DFT results

When the reaction MoO2(acac)2* → MoO(acac)2* + O* on Mo(110) precovered with 9.1 NH per nm² (1.75 nm² cell, acac: acetylacetonate) is calculated with RPBE//rev-vdW-DF2 (remark: the layer has a lower arrangement that the search missed; the barrier may be too high, as the path starts above the reactants' lowest state; the layer rearranges into a higher form than its reference, and a lower one may exist; it binds differently on the clean surface), the E_TS(covered) − E_TS(clean), both relative to the gas phase is 3.89 eV.